Calculated properties

Within r²SCAN+rVV10//rev-vdW-DF2, the reaction MoH2Cp2* → MoH2(Cp)* + (Cp)* on Mo(110) precovered with 11.4 H per nm² (1.75 nm² cell) (remark: the same calculation in rev-vdW-DF2 missed its lab check on clean surfaces' barriers; an adsorbed state may be short-lived) is found to have a forward activation barrier from the adsorbed reactant of 0.02 eV. the reactant complex of the gas-phase reaction MoOF4 + SiF(OH)(OSiH3)2 → MoO(OSiF(OSiH3)2)F3 + HF (singlet; second reactant: a molecular model of a silanol beside a fluoride; surface modeled: silica) was studied in ωB97X-D3(BJ), where its distance between the Mo and F atoms whose bond is broken in the reaction equals 1.85 Å, its MBO of the Mo–F bond that breaks in the reaction equals 0.90, its distance between the H and O atoms whose bond is broken in the reaction equals 0.96 Å, its MBO of the H–O bond that breaks in the reaction equals 0.91, its Mo-O bond distance (bond that forms during the reaction) equals 2.37 Å and its Mo-O MBO (bond formed on reaction) equals 0.23. Within r²SCAN with HSE06 band edges + a hydrogenic model with r²SCAN's band mass, the point defect Na_i in zinc-blende AlP (remark: a lower state may be missing) is found to have an E(+1/0) - E_VBM of 2.23 eV and an E_CBM - E(+1/0) of 0.05 eV. Tricarbonyl(trimethylenemethane)ruthenium adsorbed on a full inhibitor layer of butyl(dimethylamino)dimethylsilane (bound by SiMe2(nBu)(NMe2) + H* → SiC6H15* + C2H7N; 0.7 per nm²) on methylated amorphous SiO2 (a model of SiOCH), with 2.8 Si-CH3 and 1.4 OH per nm² (1.45 nm² cell, gas at 10 Pa) was studied in transition-state theory on optB88-vdW//r²SCAN+rVV10 (remark: not checked against measurements; one patch of a glass that a learned potential made; the slab may have a lower form; with estimated vibrations), where its log10 of the equilibrium fractional coverage by the intact molecule at 250 °C, ignoring reactions equals -6.5. An inhibitor layer of pyrrole (bound by pyrrole → C4H4N* + H*, opening a bond of the surface) on non-crystalline Si3N4 with 4.3 surface NH2 and 4.3 surface NH per square nanometer (A = 1.16 nm² per cell) was studied in HSE06-D3(BJ)//r²SCAN+rVV10 (remark: r2SCAN+rVV10 missed its lab check on layers' densities and losses; one more molecule would fit; one patch of a glass that a learned potential made; sensitive to the site; the slab has a lower form; this layer may not form), where its saturation coverage θ_sat (filled until no sites remain or further molecules gain over 1.4 eV less than the first) equals 1.7 molecules per nm². Within r²SCAN-D4//PBE0-D3(BJ), the gas-phase reaction Al(SH)3 → Al(SH)2 + SH (remark: not checked against measurements) is found to have a bond dissociation energy at 298 K (as an enthalpy) of 373.6 kJ mol⁻¹. Within PBEsol + dilute-defect thermodynamics with r²SCAN vibrations, the point defect Si_i in CaSi2 (R-3m) (two Si atoms sharing one Si site, pair axis roughly ∥ ⟨010⟩) (remark: not checked against measurements) is found to have a log₁₀ of the thermal-equilibrium defect concentration per lattice site at 400 °C at exact stoichiometry of -10.7, a lg cd at thermal equilibrium, 400 °C, +0.2 at.% Ca off stoichiometry, cd per lattice site of -15.6 and a lg cd at thermal equilibrium, 400 °C, +0.2 at.% Si off stoichiometry, cd per lattice site of -8.8. The mean line of the regular O atoms 3 to 5.5 Å from the metal in the monoclinic HfO2(001) in a stack of m-HfO2(001) between two TaC(001) contacts was studied in PBEsol ΔSCF on r²SCAN geometries (remark: one small model of the interface; the oxide's binding energies are probably too high), where its BE(O 1s) from the Fermi level after calibration against a single measured line equals 531.56 eV. the isolated neutral Ba–Os diatomic system (lowest electronic state found, classical scattering, repulsive part of the potential, Os projectile on a stationary Ba target, lab-frame energy) was studied in scalar-relativistic r²SCAN (remark: not checked against measurements), where its nuclear stopping cross-section Sn(E) at E = 239 eV equals 641 eV Å², its nuclear stopping cross-section Sn(E) at E = 716 eV equals 1310 eV Å², its nuclear stopping cross-section Sn(E) at E = 2385 eV equals 2580 eV Å² and its nuclear stopping cross-section Sn(E) at E = 7156 eV equals 4360 eV Å². the gas-phase reaction Nb(NH2)5 → Nb(NH2)4 + NH2 was studied in ωB97M(2)//PBE0-D3(BJ) (remark: not checked against measurements), where its bond dissociation energy at 298 K (as an enthalpy) equals 281.9 kJ mol⁻¹. A surface Ta atom (bonded to 4 N, and to O of the adsorbate; level with the adsorbate-free surface's top heavy atom) beside reacted O3 (split into 3 × O (on Ta)) on clean, distorted cubic TaN(100) surface (at a coverage of 0.65/nm²) was studied in r²SCAN on r²SCAN+rVV10 geometries (remark: the thin slab distorts; the surface is metastable, as it has a lower form; other products may be lower), where its initial-state Bader charge of Ta (no core hole) equals 2.37 e and its final-state Bader charge of Ta, including the core-hole charge equals 2.05 e. decomposition of adsorbed RhO(CH2CHCH2) to adsorbed RhO and adsorbed CH2CHCH2 on the Rh(211) surface was studied in harmonic transition-state theory on rev-vdW-DF2 (remark: this method missed its lab check on barriers), where its log10(kf/s⁻¹) at 200 °C equals 10.8, its log10(kf/s⁻¹) at 300 °C equals 11.2, its log10(kf/s⁻¹) at 400 °C equals 11.5 and its log10 of the reverse rate coefficient in s⁻¹ per surface site at 300 °C, for unit coverages of the reacting species equals 7.3. Within r²SCAN, an O atom (bonded to 2 Ga and 1 Zn; 2.80 Å from the defect) at an O vacancy holding one H (charge -1; as H on metal; the missing O was bonded to 2 In and 2 Zn; nearest metals Zn at 1.7 Å, Zn at 1.9 Å, In at 2.7 Å, In at 2.7 Å and Ga at 3.2 Å) in a-InGaZnO4 obtained at a quenching rate of 270 K ps⁻¹ (remark: such values missed their lab check; a learned potential made the glass; metals trap two of the electrons, and in HSE06 such forms are almost never as stable as charge +1; includes a lasting rearrangement of the glass) is found to have a ¹⁷O NMR quadrupolar coupling parameter C_Q of 4.73 MHz and an electric-field-gradient (EFG) asymmetry η of 0.19. the isolated neutral O–Ir diatomic system (most stable electronic state found, E = 0 for the dissociated atoms) was studied in scalar-relativistic r²SCAN (remark: not checked against measurements; lacks spin-orbit coupling, which matters here), where its interaction potential at an internuclear distance of 1.4 Å equals -1.961 eV and its interaction potential at an internuclear distance of 1.5 Å equals -4.101 eV. Within scalar-relativistic Hartree-Fock, the isolated neutral N–Lu diatomic system (most stable electronic state found, E = 0 for the dissociated atoms) (remark: not checked against measurements) is found to have an interaction potential at an internuclear distance of 1.1 Å of 25.73 eV, an interaction potential at an internuclear distance of 1.2 Å of 15.19 eV, an interaction potential at an internuclear distance of 1.3 Å of 8.911 eV, an interaction potential at an internuclear distance of 1.4 Å of 4.914 eV, an interaction potential at an internuclear distance of 1.5 Å of 2.236 eV and an interaction potential at an internuclear distance of 1.6 Å of 0.520 eV. Within RPBE//r²SCAN+rVV10, the reaction SiH2Cl2(g) → SiH2Cl* + Cl* (dissociative adsorption) at the two atoms of one dimer (bare Si and bare Si) on otherwise H-covered Si0.75Ge0.25(001)-2×1 (2.41 nm² cell) (remark: not checked against measurements; one random arrangement of the alloy) is found to have an adsorption energy before reaction, E(adsorbed) − E(separated) of 0.11 eV and an energy change on going from the separated reactants to the product of -1.65 eV. F-43m InP containing 7.3×10²⁰ cm⁻³ of S_P defects (3.7% of P sites) (periodic impurity array (q = 0), undoped r2SCAN+rVV10 latt. params., w/o SOC) was studied in r²SCAN (remark: the same calculation in HSE06 missed its lab check; the sampled k-points may miss some valleys), where its blue shift of the absorption edge of the undoped host at the same electron concentration in jellium equals 1.021 eV, its conductivity effective mass of the undoped host with an equal electron concentration in jellium equals 0.276 m₀ and its unscreened plasma frequency of the undoped host with the same number of electrons in a jellium background equals 1.91 eV. Within a collision-limit estimate on PBE0-D3(BJ), the gas-phase reaction S(NH2)2 → S(NH2) + NH2 (remark: not checked against measurements) is found to have a log10 k∞ (s⁻¹), upper bound, 200 °C of -8.5, a log10 k∞ (s⁻¹), upper bound, 300 °C of -3.8 and a log10 k∞ (s⁻¹), upper bound, 400 °C of -0.5. A C atom (bonded to 2 H, O and C; one of 4 alike) of gaseous tetraethoxygermane (Ge(OEt)4) (isolated-molecule calculation) was studied in r²SCAN+rVV10, where its carbon–hydrogen bond length equals 1.09 Å, its carbon–oxygen bond length equals 1.43 Å and its d_C-C equals 1.51 Å. the aqueous etch step in which H2O, aided by the H2PO4⁻ ion, breaks the Si-O bond of the SiO2 model cluster Si(OH)3-OSiH3 (microsolvated by 3 extra waters, 1 mol/L etchant, associative route) was studied in r²SCAN-D4/SMD//B3LYP-D4 (remark: this method missed its lab check; the change with temperature is unreliable), where its log10 of the per-bond transition state theory rate in s⁻¹ at 80 °C in 1 M etchant equals 4.2 and its log10 of the per-bond transition state theory rate in s⁻¹ at 160 °C in 1 M etchant equals 4.0. the gas-phase dissociative electron attachment e⁻ + ZnH(NEtMe) → ZnH⁻ + NEtMe was studied in ωB97M-V//ωB97X-D3(BJ) (remark: not checked against measurements), where its 0 K thermochemical limit for the reaction equals 2.16 eV. Within PBEsol, layered hexagonal AlN co-doped with 4.17 cat% Zn and 4.17 cat% Hf, held flat (cell and ions relaxed to zero stress, single Al44Zn2Hf2N48 SQS cell) (remark: not checked against measurements) is found to have an a of 3.325 Å and a c-axis lattice constant of 4.193 Å. Within RPBE//rev-vdW-DF2, scission of chemisorbed CH3CH2CH into adsorbed CH3CH2C and adsorbed H on CsCl-type RuSi(110) with Ru/Si termination is found to have a forward activation barrier from the adsorbed reactant of 0.25 eV. Within r²SCAN+rVV10, AsH3 on the OH/H-terminated Si0.5Ge0.5(100) surface (OH on each dimer's Si, H on its Ge, on alternate sides of the row) (intact molecule, surface coverage 0.82 nm^-2) (remark: one random arrangement of the alloy) is found to have a smallest interatomic distance between non-bonded adsorbate As and surface O atoms of 3.06 Å and a largest-magnitude change in As-H bond length on adsorption (signed) of 0.013 Å.